amorphous InGaZnO<sub>4</sub>, In atom (bonded to 5 O; 3.27 Å from the defect) at interstitial H (charge -1; as H on metal; nearest metals Ga at 1.6 Å, Ga at 2.1 Å, Zn at 3.3 Å, In at 3.3 Å and Ga at 3.3 Å)
functional: DFT (r2SCAN)
remark: not checked against measurements; a learned potential made the glass; usually not the lowest form at this charge; without the cell's charged background, about 0.2 eV higher per unit of positive charge; with the core hole its sign may differ
initial-state In 1s binding-energy shift (relative to its element's mean in the defect-free film): 0.40 eV
initial-state In 1s binding-energy shift (relative to the same atom without the defect): -0.10 eV